AlZnSbTe (R3m) | r2SCANh | calculated band gap 2.15 eV